Simulation summary

r2SCAN run on monoclinic ordered Sn₀.₂₅Ge₀.₇₅O₂ [No. 12] finished: volume = 10.0 Å^3/atom